DFT (r2SCAN) run on ScMgTl2 (P4/mmm) finished: Fermi-level DOS including spin-orbit effects = 0.35 per eV per atom